crystal  system  functional  V–F interatomic distance [Å]
gaseous VF  name: vanadium monofluoride  ωB97X-D3(BJ)  1.791